DFT results

W2CsS6 [Fd-3m, cubic] | LAK (remark: doubtful: it includes the strain energy of another functional's geometry) | ΔEf -0.55 eV atom⁻¹
Ti5S8 [C2/m] | TPSS | theoretical energy band gap 0.00 eV
CuAgNb2 [P4mm, tetragonal] | revTPSS (remark: doubtful: it includes the strain energy of another functional's geometry) | ΔEf 0.24 eV atom⁻¹
HfGeSi2O8 [C2, monoclinic] | PBEsol | V/N 17.2 A^3/atom